DFT results

Ni1 Rh1 Ta5 V1 (Pmm2, No. 25) by LAK (remark: doubtful: it includes the strain energy of another functional's geometry) -> energy of mixing from V6RhNi and Ta6RhNi in the Pm-3 structure 25.66 meV/atom